PtFe6Mn in Pmm2 by r2SCAN => magnetic moment per atom 2.44 μB per atom